| Formula | Symmetry | System | experimental value | Method | Remark | Result |
|---|---|---|---|---|---|---|
| ordered ZnS<sub>0.5</sub>Se<sub>0.5</sub>(11-20) | P3m1, #156 | 3.9 Å thick layer | - | GGA-PBEsol | - | electron affinity 3.20 eV |
| Ga2AlAsNP | C2221 | - | - | GGA-PBE | - | mean separation ⟨d⟩ between nitrogen and its 4 closest neighbors 2.005 Å |
| ordered Cd<sub>0.5</sub>Mg<sub>0.25</sub>Zn<sub>0.25</sub>S<sub>0.75</sub>Te<sub>0.25</sub> | Pm, #6 | neutral cadmium vacancy (next to 3 S and 1 Te), supercell of 32 atoms | - | GGA-PBE | doubtful: the moment doesn't fit the electron count, so bands are partly filled on this k-mesh | total spin magnetic moment of the cell 1.03 μB; maximum local spin moment 0.306 μB |
| Fe<sub>3</sub>Rh<sub>3</sub>Si<sub>2</sub>Ge | P-6, #174 | - | - | SevenNet-l3i5 (machine-learned potential) | - | volume per atom 13.8 Å^3/atom |
| Bi<sub>3</sub>Y<sub>2</sub>LuO<sub>9</sub> | P31m, #157 | - | - | GGA-PBE | - | volume per atom 14.7 Å^3/atom |
| CaF<sub>2</sub>(1 1 1) | Fm-3m, #225 | 15.6 Å thick layer | surface energy = 0.45 J/m² ((111) face, 298 K) | PET-MAD-S 1.6 (machine-learned potential) | - | specific surface energy 0.50 J m⁻² |
| LaO | Fm-3m, #225 | - | - | PBE+D4 | - | DOS near E<sub>F</sub> (about ±0.2 eV) 0.493 states/eV per atom; mean Fermi speed 7.086 10⁵ m/s |
| InSbSe<sub>3</sub> | R3m, #160 | - | - | r²SCAN+D4 | - | formation energy -0.48 eV per atom |
| ordered Zn<sub>0.5</sub>Cd<sub>0.5</sub>SnAsP | P1, #1 | - | - | PET-OMat-S (machine-learned potential) | - | formation energy -0.15 eV per atom |
| HfO<sub>2</sub>(1 0 0) | P4<sub>2</sub>/nmc, #137 | 10.8 Å thick layer | - | DFT-LDA | - | ionisation energy 6.20 eV |
| WTaTe<sub>4</sub> | P-6m2, #187 | niobium-on-tungsten substitution, substitution level 1/4 | - | GGA-PBE | doubtful | DOS near E<sub>F</sub> (about ±0.4 eV) 0.547 states/eV per atom |
| ordered Ge<sub>0.25</sub>Si<sub>0.75</sub>O<sub>2</sub> | C2/m, #12 | neutral oxygen vacancy (site 1 of 3), supercell size: 36 atoms, reference: pure elements | - | GGA-PBE | doubtful: it includes the strain energy of another functional's geometry | defect formation enthalpy ΔH<sub>f</sub> 4.73 eV |